Calculated properties

trigonal ZrTa3V8 (P3m1), neutral vanadium monovacancy (v_V) (site 3 of 4), 36-atom cell, chemical potentials of the pure elements by DFT (PBEsol) -> energy of formation 2.5 eV
InGaNAs (R3m), (11-20) surface, 9.3 Å film by HISS -> ionization energy 5.1 eV
tetragonal Ca2Au4Zn3Sn (P-4m2), neutral calcium antisite on the zinc site (CaZn) (5-fold site), 30-atom cell, chemical potentials of the pure elements by DFT-LDA (remark: doubtful: it includes the strain energy of another functional's geometry) -> energy of formation 0.2 eV
orthorhombic V3O7 (Pmmn) by HISS (remark: doubtful) -> calculated maximum gap around the Fermi energy 2.525 eV